{"compound": "monoclinic Zn3Mn3O8", "space_group": "C2/m, #12", "system": "(11-1)-oriented surface, Zn-terminated, with 2 O beneath, from the bulk band edges", "method": "r2SCAN meta-GGA", "electron affinity χ [eV]": 4.07}
{"compound": "orthorhombic Ba2La2Se5", "space_group": "Cmce, #64", "system": "(100)-oriented surface, Ba-terminated, with 2 Se beneath, from the bulk band edges", "method": "HSE06 hybrid DFT", "electron affinity χ [eV]": 1.02}
{"compound": "chalcopyrite Ga2SbAs", "system": "(110)-oriented surface, Ga-terminated, with SbAs beneath, from the bulk band edges", "method": "HSE06 hybrid DFT", "electron affinity χ [eV]": 3.93}
{"compound": "TiOCl", "space_group": "Pmmn", "system": "(001) surface, ending in Cl over Ti, from the bulk band edges", "method": "r2SCAN+U+rVV10", "electron affinity χ [eV]": 4.75}
{"compound": "tetragonal CaMoO4", "space_group": "I41/amd, #141", "system": "(110)-oriented surface, terminated by 2 O, with CaMo beneath, from the bulk band edges", "method": "r2SCAN meta-GGA", "electron affinity χ [eV]": 4.04}
{"compound": "orthorhombic RbGd2CuS4", "space_group": "Cmcm, #63", "system": "(100)-oriented surface, RbGd2CuS4-terminated, with RbGd2CuS4 beneath, from the bulk band edges", "method": "HSE06 hybrid DFT", "electron affinity χ [eV]": 2.97}
{"compound": "NH4V(NH3)O(PO4)", "space_group": "P21", "system": "(10-1) surface, ending in HO over N, from the bulk band edges", "method": "HSE06 hybrid DFT", "electron affinity χ [eV]": 2.38}
{"compound": "cubic Mg3ZnO4", "space_group": "Pm-3m, #221", "system": "(100)-oriented surface, Mg2O2-terminated, with MgZnO2 beneath, from the bulk band edges", "method": "r2SCAN meta-GGA", "electron affinity χ [eV]": 1.34}
{"compound": "monoclinic La2MgTiO6", "space_group": "P21/c, #14", "system": "(10-1)-oriented surface, O-terminated, with O and O beneath, from the bulk band edges", "method": "HSE06 hybrid DFT", "electron affinity χ [eV]": 2.07}
{"compound": "orthorhombic SiO2", "space_group": "Ibam, #72", "system": "(011)-oriented surface, O-terminated, with Si beneath, from the bulk band edges", "method": "HSE06 hybrid DFT", "electron affinity χ [eV]": 3.02, "measured": "SiO2 (amorphous): electron affinity 0.9 eV (298 K)"}
{"compound": "orthorhombic NH4BePO4", "space_group": "Pna21, #33", "system": "(100)-oriented surface, terminated by half a layer of H, with half a layer of N2H4O2, half a layer of H and Be beneath, from the bulk band edges", "method": "r2SCAN meta-GGA", "electron affinity χ [eV]": 0.06}
{"compound": "monoclinic YScTe3", "space_group": "P21/m, #11", "system": "(10-2)-oriented surface, Te-terminated, with YTe, Sc and Te beneath, from the bulk band edges", "method": "r2SCAN+rVV10", "electron affinity χ [eV]": 5.18}
{"compound": "Ag2Al2Te3Se", "space_group": "C2", "system": "(001) surface, ending in Ag over Te, from the bulk band edges", "method": "r2SCAN+rVV10", "electron affinity χ [eV]": 3.74}
{"compound": "Ba3Mo2O2(PO4)4", "space_group": "P-1", "system": "(010) surface, ending in O over O and Ba2O2, from the bulk band edges", "method": "HSE06 hybrid DFT", "electron affinity χ [eV]": 2.82}
{"compound": "triclinic Sr2Sn(Se4)(OH)6·6H2O", "space_group": "P-1, #2", "system": "(010)-oriented surface, H-terminated, with half a layer of O and H beneath, from the bulk band edges", "method": "HSE06 hybrid DFT", "electron affinity χ [eV]": 3.83}
{"compound": "orthorhombic OsBr4", "space_group": "Pbca, #61", "system": "(001)-oriented surface, terminated by 2 Br, with Os beneath, from the bulk band edges", "method": "r2SCAN+rVV10", "electron affinity χ [eV]": 6.05}
{"compound": "tetragonal BaAg4Te3", "space_group": "P4/mmm, #123", "system": "(001)-oriented surface, terminated by half a layer of Ba, with Te beneath, from the bulk band edges", "method": "r2SCAN+rVV10", "electron affinity χ [eV]": 1.45}
{"compound": "ZnFeIrO6", "space_group": "P-31c", "system": "(0001) surface, ending in 3 O over FeIr, from the bulk band edges", "method": "r2SCAN meta-GGA", "electron affinity χ [eV]": 7.74}
{"compound": "CuHg2GaS4", "space_group": "I-4", "system": "(110) surface, ending in half a plane of CuHg over S, from the bulk band edges", "method": "HSE06 hybrid DFT", "electron affinity χ [eV]": 5.61}
{"compound": "Gd2W4O15", "space_group": "P21/c", "system": "(011) surface, ending in O over 2 O, from the bulk band edges", "method": "r2SCAN meta-GGA", "electron affinity χ [eV]": 3.76}
{"compound": "orthorhombic BaZn2(BO3)2", "space_group": "P212121, #19", "system": "(001)-oriented surface, terminated by half a layer of O, with Ba, B, O, Zn, 3 O, Zn, BO, BO, Zn, 3 O, Zn, O, B, Ba, 2 O and Ba beneath, from the bulk band edges", "method": "r2SCAN meta-GGA", "electron affinity χ [eV]": 1.68}
{"compound": "hexagonal LaSeF", "space_group": "P63/mmc, #194", "system": "(10-11)-oriented surface, terminated by half a layer of Se, with F beneath, from the bulk band edges", "method": "r2SCAN meta-GGA", "electron affinity χ [eV]": 3.94}
{"compound": "triclinic Ca4ZrN4", "space_group": "P-1, #2", "system": "(133)-oriented surface, Ca4ZrN4-terminated, with Ca4ZrN4 beneath, from the bulk band edges", "method": "r2SCAN meta-GGA", "electron affinity χ [eV]": 1.12}
{"compound": "monoclinic Cu2CdSiTeSe3", "space_group": "Cm, #8", "system": "(001)-oriented surface, terminated by half a layer of Cu, with 2 Se beneath, from the bulk band edges", "method": "r2SCAN meta-GGA", "electron affinity χ [eV]": 4.20}